Computed values

CoCp2 adsorbed on α-cristobalite SiO2(101) with 4.9 single silanols per nm², coverage 0.61 per nm², intact by r²SCAN+rVV10 => net Bader charge on the adsorbate 0.05 e, vacuum level shift on adsorption -0.43 eV, magnitude of the adsorbate's Hirshfeld spin moment 0.98 μB
adsorbed SiI₂OH on Si-terminated Mo₃Si(110) by rev-vdW-DF2 => net Bader charge on the adsorbate -0.33 e, work function change on adsorption (one adsorbate per 1.35 nm²) -0.25 eV, highest harmonic wavenumber of the adsorbate 3715 cm-1
HBr adsorption on chlorinated rutile-phase TiO₂(110) (2.6 Cl_t and 2.6 Cl_br per nm²), adsorbed without dissociation, 0.87/nm² by r²SCAN+rVV10 (remark: at best metastable, as a reacted form is lower in r2SCAN+rVV10) => net Bader charge on the adsorbate 0.04 e, vacuum level shift on adsorption -0.15 eV
adsorbed SiHCl on the Ru/Si-terminated (110) surface of CsCl-type RuSi by rev-vdW-DF2 => net Bader charge on the adsorbate 0.19 e, work function change on adsorption (one adsorbate per 0.97 nm²) 0.28 eV, highest harmonic wavenumber of the adsorbate 2088 cm-1
HfI₄ adsorbed on the hydroxylated monoclinic HfO₂ (1̄11) surface (2.3 terminal OH/nm² and 2.3 bridging OH/nm²), adsorbed without dissociation, 0.76/nm² by r²SCAN+rVV10 (remark: at best metastable, as a reacted form is lower in r2SCAN+rVV10; a bond of the surface opens) => net Bader charge on the adsorbate -0.08 e, vacuum level shift on adsorption 0.38 eV
CF₃COOH adsorbed on a-Si₂N₂O (1.7 NH₂ nm⁻², 3.4 OH nm⁻², 3.4 NH nm⁻²), adsorbed without dissociation, 0.85/nm² by r²SCAN+rVV10 (remark: one small patch, and a learned potential made the glass; the surface is metastable, as it has a lower form; at best metastable, as a reacted form is lower in r2SCAN+rVV10) => net Bader charge on the adsorbate -0.05 e, vacuum level shift on adsorption 0.26 eV
Si2H6 adsorbed on bare AlN(10-10), coverage 1.08 per nm², intact by r²SCAN+rVV10 (remark: at best metastable, as a reacted form is lower in r2SCAN+rVV10; some Bader basins are ill defined) => net Bader charge on the adsorbate -0.09 e
adsorbed F on the Cl-saturated Ge(111) surface, one Cl per surface Ge atom, surface coverage 0.80 /nm² by r²SCAN+rVV10 (remark: the gap nearly closes, so it's sensitive to the cell and method) => net Bader charge on the adsorbate -0.75 e, vacuum level shift on adsorption 0.08 eV, magnitude of the adsorbate's Hirshfeld spin moment 0.02 μB
Ru(acac)2 adsorbed on Ru(10-15), acac: acetylacetonate by rev-vdW-DF2 => net Bader charge on the adsorbate -1.02 e, work function change on adsorption (one adsorbate per 1.69 nm²) -0.68 eV, highest harmonic wavenumber of the adsorbate 3063 cm-1
Ti(cyclo[CCHCHCHCH])(CH3)2Cp adsorbed on Si-terminated TiSi(210) (axes b < c < a) by rev-vdW-DF2 => net Bader charge on the adsorbate -1.01 e, work function change on adsorption (one adsorbate per 1.95 nm²) -0.54 eV, highest harmonic wavenumber of the adsorbate 3160 cm-1
Co(CH3NC(CH3)NCH2) adsorbed on Al/Co-terminated CoAl(110) by rev-vdW-DF2 (remark: the program warned about an electronic state) => net Bader charge on the adsorbate -1.12 e, work function change on adsorption (one adsorbate per 0.91 nm²) -1.65 eV, highest harmonic wavenumber of the adsorbate 3074 cm-1
GaEt3 adsorbed on Si(100)-(2×1), with one Cl on each dimer atom, adsorbed without dissociation, 0.85/nm² by r²SCAN+rVV10 (remark: at best metastable, as a reacted form is lower in r2SCAN+rVV10) => net Bader charge on the adsorbate 0.00 e, vacuum level shift on adsorption 0.09 eV